- w-aluminum nitride, C_N–Ga_Al center, charge +1, spin 1, about C1 symmetry, nucleus: N with 3 Al at 1.89 to 1.90 Å and 1 Ga at 1.94 Å, 3.11 Å from the atom with the most spin: HSE smallest-magnitude principal value of the ¹⁴N hyperfine tensor -0.15 MHz, intermediate-magnitude principal value of the ¹⁴N hyperfine tensor -0.20 MHz, largest-magnitude principal value of the ¹⁴N hyperfine tensor 6.40 MHz, core-polarization contribution to the ¹⁴N isotropic hyperfine coupling constant -2.10 MHz